[ωB97X-D3(BJ)] gas-phase protolysis TiCp(OH)2Cl + H2O → TiCp(OH)3 + HCl: S(products) − S(reactants) at 298 K and 1 bar = -4.4 J/(mol K), zero-point energy correction to the reaction enthalpy = -8.2 kJ/mol
[r2SCAN-D4//ωB97X-D3(BJ)] gas-phase reaction Rh(Me-amd)(CO)2 + HI → RhH(Me-amd)I(CO)2, Me-amd: N,N'-dimethylacetamidinate (remark: the same calculation in ωB97M-V missed its lab check on transition metals' reaction enthalpies; the path may end in a higher isomer of the product): enthalpy of reaction at 298 K = -67.1 kJ/mol
[G0W0@ωB97X-D3(BJ)//ωB97X-D3(BJ)] gaseous LaCl3(SMe2), name: trichloro(dimethyl sulfide)lanthanum (remark: not checked against measurements): vertical ionization energy from occupied level 13 (counted from the HOMO, degenerate levels as one) = 23.4 eV, vertical ionization energy from occupied level 14 (counted from the HOMO, degenerate levels as one) = 24.0 eV, vertical ionization energy from occupied level 15 (counted from the HOMO, degenerate levels as one) = 26.0 eV, vertical ionization energy from occupied level 16 (counted from the HOMO, degenerate levels as one) = 26.8 eV
[r2SCAN ΔSCF] β-gallia, (H_{i}–Li_{Ga}) defect complex, charge -1, on the Ga site with 4 O at 1.84 to 1.87 Å, atom: Li with 4 O at 1.82 to 2.05 Å, part of the defect (remark: such values missed their lab check, which had only other elements): ΔE_B(Li 1s) relative to Li_Ga (q = -2) = -0.15 eV, initial-state component of the Li 1s XPS chemical shift, referenced to lithium substituting for gallium in the -2 charge state = 0.00 eV, final-state contribution to the Li 1s core-level shift relative to Li on the Ga site in charge state -2 = -0.15 eV
[r2SCAN-D4//ωB97X-D3(BJ)] gas-phase dissociative electron attachment e⁻ + Co(C2Me2)(CO)2(NO) → Co(C2Me2)(CO)(NO)⁻ + CO, C2Me2: 2-butyne (remark: not checked against measurements; the double hybrid and the other functionals disagree): 0 K thermochemical threshold energy = 0.28 eV
[r2SCAN+rVV10] clean Ge(001)-(2×1), neutral Se atom on Ge's site, A = 1.28 nm² per surface cell (remark: this method missed its lab check; includes a rearrangement of the surface; may include the trapping of the dopant's carrier; the dopant has lost some of that site's bonds): fourth-layer segregation energy under a dimer row, referenced to the ninth layer, negative if favourable = -1.28 eV
[rev-vdW-DF2//r2SCAN+rVV10] B2H6 on GaN(0001) with 75% of top Ga sites capped by OH and 25% by H2O, coverage 0.95 per nm², reacted: split into B2OH6 (with OH from the surface, unbound) and H (on Ga), 1 B-H bond opened (remark: not checked against measurements; the slab has an unscreened polarization field; the surface is metastable, as it has a lower form; other products may be lower): E_ads for reactive adsorption from the gas phase (negative if exothermic) = -0.84 eV
[HSE06 on r2SCAN+rVV10 geometries] Zn and Hf co-doped wurtzite AlN (16.7% and 16.7% of cation sites, respectively), (0001) film, +1% biaxial strain, one Al32Zn8Hf8N48 SQS, lowest-barrier unconstrained switching path found, 48 f.u.: theoretical band-gap energy (at the transition state) = 3.02 eV
[LDA + Kubo-Greenwood on PBEsol geometries] Ti5Si3 (space group P63/mcm), randomly placed Ti vacancies, 6.2 per 100 lattice sites, or 10% of the Ti sites, begun with parallel moments, atoms at rest, averaged over directions, two spin channels in parallel (remark: spin mixing could raise it; the host has few or slow carriers, so it may be off severalfold; relaxed without spin): residual electrical resistivity = 245 μΩ cm, residual resistivity per unit defect concentration = 39 μΩ cm per % of sites
[DFT (PBEsol)] rock-salt CaO with 2 Zn for Ca in 16 formula units, one quasi-random cell, stress-free, space group Fmm2, pseudocubic axes a ≤ b ≤ c, single domain at 0 K and fixed strain (remark: not checked against measurements; functionals disagree on whether it's polar; the cell is polar, so this may be a frozen ferroelectric's response): a-axis relative permittivity between −1 and +1 MV/cm = 40.2, field-induced polarization along a at 1 MV/cm = 3.47 μC cm⁻², volumetric energy density on charging to 1 MV cm⁻¹ along a = 1.64 J/cm³
[DFT (r2SCAN)] HZO (space group Pc), (Y_{Hf}–Ta_{Hf}) defect complex, ordered alloy, lowest-energy configuration for each charge state (remark: the supercell may bias an open shell's anisotropy; not checked against measurements): slope of defect formation energy vs. (001) biaxial tensile strain, charge state -1, Fermi level at VBM = -84 meV/%, formation energy strain slope, uniaxial tension ∥ [100], q = -1, E_F − E_VBM = 0 = -4 meV/%
[B3LYP-D4/C-PCM] the second transition state in the aqueous cleavage of the Ti-O bond of TiF3-OSi(OH)3 (a cluster model of a silicate of Ti) by H2O2 (keeping its O-O bond), 3 further explicit waters, etchant at 1 mol/L, a path on which the metal first binds the new group; at this point: H transfer: Ti-O bond distance (bond to the leaving group) = 1.802 angstrom, magnitude of the imaginary frequency ν‡ = 524 cm^-1
[HSE06 on r2SCAN geometries] added Mn atom in a-Si2N2O, most stable site in each amorphous cell, cell-averaged (remark: not checked against measurements; a learned potential made the glass; the guest binds to a flaw of the glass in some cells): charge-state transition level (0/2+) referenced to the VBM = 2.04 eV
[rev-vdW-DF2] RhCp(CO)2 adsorbed on Rh(211) precovered with 7.9 O per nm², in-plane cell area 1.78 nm² (remark: the layer rearranges into a higher form than its reference, and a lower one may exist; an adsorbate's ring lies on the surface, and has nearly left its metal): net Bader charge of the adsorbate = -0.19 e, adsorption-induced work function shift Δφ = -0.20 eV, highest harmonic vibrational frequency of the adsorbate = 3114 cm^-1
[r2SCAN+rVV10] fluorosilicate glass (SiOF) with 7% F (modelled as Si36F8O68), reaction Si-F + H2S → Si-SH + HF of one molecule with one Si-F bond, at one 1.58 Å bond picked as typical, with the attacked Si bonded to F at 1.58, O at 1.61, O at 1.61 and O at 1.61 Å, and the leaving F to 1 Si, with the molecule beside it, before it reacts (remark: the glass is a bond-switching model): Si(attacked)–F(leaving) distance = 1.59 angstrom, Si–S distance (attacked atom to the molecule's S) = 3.18 angstrom, d(S_molecule–H_transferred) = 1.34 angstrom, interatomic distance between the departing F and the migrating H = 2.82 angstrom
[r2SCAN+rVV10] hydroxylated α-Al2O3(0001) slab bearing 15.3 bridging OH per square nanometer of surface, band of the symmetric Ru-C stretch of CH bonded to two C and Ru (one mode per cell) at the reacting site after the step O-H* + Ru(EtCp)2 → O-Ru(EtCp)* + EtCpH, in-plane cell area of 1.4 nm² (remark: such values missed their lab check in r2SCAN+rVV10; the product may have lower forms; less sure, as it couples to atoms that were held): harmonic vibrational frequency = 435 cm^-1, harmonic frequency with H replaced by D = 413 cm^-1
[r2SCAN+rVV10] SiO2 (amorphous, surface OH: 4.1 nm⁻²), band of the rock of CH3 bonded to N (the lower in wavenumber of 2 such; 3 modes per cell) at the reacting site after the step O-H* + Hf(NEtMe)4 → O-Hf(NEtMe)3* + HNEtMe, in-plane cell area of 1.5 nm² (remark: not checked against measurements; one small patch, and a learned potential made the glass; the product may have lower forms): IR band intensity per simulation cell (electric field along the surface normal) = 2.5 km/mol
[harmonic transition-state theory on rev-vdW-DF2] the reaction NiCp(NO)* → Ni(NO)* + (Cp)* on Ni/Si-terminated NiSi(111) precovered with 4.3 I per nm², 1.16 nm² cell (remark: this method missed its lab check on clean surfaces' barriers; the saddle has no imaginary mode on a rigid slab; the layer rearranges into a higher form than its reference, and a lower one may exist; DFT didn't follow the whole path; the saddle is mainly another motion than the bond's breaking; may be too fast, as any rise to the separated fragments isn't counted; further bonds break past the saddle): log10 of the reactive sticking probability at 300 °C, assuming no blocking by the layer = -1.7
[DD-PBE0 on HSE06 geometries] periclase (magnesia), Rh_{Mg} center, charge -1, spin 1, about Oh symmetry, nucleus: Mg with 6 O at 1.97 to 2.12 Å, 4.25 Å from the atom with the most spin, mean of 6 alike (remark: the isotropic part lacks core polarization): isotropic HFCC of magnesium-25 = -1.90 MHz, axial component b of the ²⁵Mg hyperfine tensor (A_∥ = A_iso + 2b) = -0.19 MHz
[r2SCAN with half a core hole] reduced-density amorphous InGaZnO4 (ρ = 5.24 g cm⁻³), O atom (neighbours In at 2.12 Å (which has 4 O), In at 2.15 Å (5 O), Zn at 2.15 Å (4 O); 2.22 Å from the defect) at an O vacancy (charge +2; the missing O was bonded to 1 In, 1 Ga and 1 Zn; nearest metals In at 1.8 Å, Zn at 2.1 Å, Ga at 2.5 Å, Zn at 2.8 Å and Zn at 3.1 Å) (remark: such values missed their lab check; a learned potential made the glass; includes a lasting rearrangement of the glass): change in oxygen K-edge X-ray absorption onset energy from that of the same atom without the defect = -0.97 eV, ΔE_centroid (O K-edge XAS, relative to the same atom without the defect) = -0.91 eV
[transition-state theory on ωB97M-V//r2SCAN+rVV10] otherwise clean GaAs(110), reaction AsH3(g) + Cl* → AsH2* + HCl(g) (exchange with a surface group; the molecule's H atom bonds to the surface group's Cl atom, and the rest of the molecule stays on the surface) at a surface Ga atom, a neighbouring As bears H, 1.35 nm² cell (remark: not checked against measurements; the barrier may be largely the molecule's release from another site; the products lie above the transition state): log10 of the rate in s⁻¹ per unoccupied site for gas-phase reactant at 1 Torr crossing the barrier at 400 °C = -3.4, log10 of the rate in s⁻¹ per unoccupied site for gas-phase reactant at 1 Torr crossing the barrier at 550 °C = -2.4, log10 of the rate in s⁻¹ per unoccupied site for gas-phase reactant at 1 Torr crossing the barrier at 700 °C = -1.6, base-10 logarithm of the rate constant (s⁻¹) at 400 °C, with the adsorbed state as the initial state = 0.8, base-10 logarithm of the rate constant (s⁻¹) at 550 °C, with the adsorbed state as the initial state = 2.9, base-10 logarithm of the rate constant (s⁻¹) at 700 °C, with the adsorbed state as the initial state = 4.4
[HSE06 on r2SCAN geometries] a-InGaZnO (In:Ga:Zn = 2:3:1), In atom (bonded to 6 O; 2.70 Å from the defect) at interstitial H (charge +1; as a hydroxyl; nearest metals Ga at 2.4 Å, Ga at 2.6 Å, In at 2.7 Å, Ga at 2.8 Å and Ga at 3.0 Å) (remark: such values missed their lab check, which had only other elements; a learned potential made the glass): ¹¹⁵In NQCC (C_Q) = -197 MHz
[LAK on r2SCAN geometries] amorphous In-Ga-Zn oxide (In:Ga:Zn = 10:1:1), In atom (neighbours O at 2.09, 2.11, 2.19, 2.25, 2.26 and 2.37 Å; nearest metal Zn at 3.05 Å; 3.0 Å from the defect) at interstitial H (charge +1; as a hydroxyl; nearest metals Zn at 2.5 Å, In at 2.8 Å, In at 2.9 Å, In at 2.9 Å and In at 3.0 Å) (remark: such values missed their lab check, which had only other elements; a learned potential made the glass): ¹¹⁵In NQCC (C_Q) = -157 MHz, quadrupole asymmetry parameter η = 0.53
[transition-state theory on RPBE with r2SCAN+rVV10's prefactor] a single Mn adatom on Cu(100) under 1.5% of biaxial compression (remark: not checked against measurements): surface-diffusion hop rate per path, lowest-barrier direction, 25 °C = 840000 s⁻¹, surface-diffusion hop rate per path, lowest-barrier direction, 100 °C = 1.8e+07 s⁻¹, surface-diffusion hop rate per path, lowest-barrier direction, 250 °C = 5.7e+08 s⁻¹, surface-diffusion hop rate per path, lowest-barrier direction, 400 °C = 3.9e+09 s⁻¹
[DFT (PBEsol)] grain-boundary C in bcc Ta, S3 (112)[1-10] symmetric tilt boundary, Γ = 1/0.80 atoms/nm² (remark: only its sign in r2SCAN was checked against measurements): Rice-Wang change in work of separation per solute atom, solute left in its as-cleaved position (negative if embrittling) = 0.49 eV
[PBEsol ΔSCF on HSE06 geometries] amorphous SiO2 capped with amorphous Al2O3, O atom (bonded to 2 Si at 1.61 to 1.62 Å with an angle of 133°; 5.0 Å from the defect's centre; 1.9 Å into the amorphous SiO2 from the interface) at an O vacancy (charge 0; 3.1 Å into the amorphous SiO2 from the interface) in a stack (remark: atoms' shifts narrowly missed their lab check; one small model of the interface; includes this model's interface dipole): ΔE_B(O 1s) referenced to the average line position inside the a-Al2O3 layer without the defect = 0.80 eV, oxygen 1s chemical shift excluding final-state screening, referred to the average photoemission line inside the amorphous Al2O3 film without the defect = 0.26 eV, final-state shift ΔE_FS(O 1s) vs. the mean line inside a-Al2O3 without the defect = 0.54 eV
[DFT (r2SCAN)] tetragonal Al3Ru2 (space group I4/mmm), S trapped at a vacancy of Al, lowest-energy V_Al site, S coordination: 4 Ru + 5 Al, incl. E_f(V_Al), μ_S from S2(g), μ_Al from pure Al (remark: not checked against measurements): heat of solution without zero-point correction = 0.25 eV, ZPE-corrected solution energy = 0.29 eV
[RPBE//rev-vdW-DF2] AlH3Cl on the Al/Cu-terminated (101) facet of the θ phase of CuAl2 (remark: the same calculation in rev-vdW-DF2 missed its lab check; some starts fell apart, so it may be short-lived): energy of formation from Al(s), HCl(g) and H2(g) = -0.90 eV
[ωB97M-V/C-PCM//B3LYP-D4] Sn-O scission by H3PO4(aq) in Sn(CH3)(OH)2-OSn(OH)2CH3 (Sn-oxo resist cluster model), 3 additional explicit H₂O, etchant at 1 mol L⁻¹, path starting with binding of the new group at the metal center (remark: this method missed its lab check; includes the metal's uptake of water; the metal may hold too few waters; forms with a further bridge, which can be much lower, were left out): ΔG of the reactant complex vs. separated reactants (25 °C) = -48.0 kJ/mol, activation free energy from the separated reactants to the first transition state (Sn–O bond formation) at 25 °C = -27.6 kJ/mol, relative free energy of the pre-cleavage intermediate carrying a new non-aqua ligand on the metal (25 °C, sum of isolated reactants set to zero) = -50.7 kJ/mol, Gibbs free energy change from the separated reactants to the product complex at 25 °C = -58.2 kJ/mol
[HSE06 ΔSCF on r2SCAN+rVV10 geometries] beta-Si3N4 (0001) (clean surface), O atom (bonded to C and Si; one of 2 alike) of intact adsorbed Si(OEt)4, surface coverage 0.67 nm⁻² (remark: its lab check passed, but had no case like this; the surface is metastable, as it has a lower form; partly dissociated, with a bond stretched by over 18%): O 1s binding energy (referenced to the vacuum level of the adsorbate-free surface, calibrated to one measured line) = 537.77 eV
[one-shot HSE06 on r2SCAN+rVV10 orbitals and geometries] a free-standing (010) film of 6 cation layers cut from polar orthorhombic (Pca21) Hf0.5Zr0.5O2, polar axis c, Hf and Zr in alternate planes, 2×1 cell, bare, doped with 2 Y for Hf and 1 O vacancy per 53 Å² cell, dopants in the second cation layer (remark: the same calculation in r2SCAN+rVV10 missed its lab check; includes a move of the O vacancy to the surface; includes a rearrangement of a face with the dopants in the middle): Y seg. energy vs. mid-slab position (favourable when negative) = 0.069 eV per Y
[LC-ωPBE-D3(BJ)/SMD//B3LYP-D4] Ge–Si bond cleavage in Ge(SiH3)2(OH)-SiH3 (SiGe cluster model) by HF2⁻ and NH4⁺ in aqueous solution, 3 additional explicit water molecules, 1 M preassociated etchant, direct pathway without adduct formation (remark: this method missed its lab check; in ωB97M-V/SMD it lies below a neighboring minimum, so is no barrier from that side): ΔG(separated reactants → TS2) at 25 °C with 2 H transfers in TS2 = 161.8 kJ/mol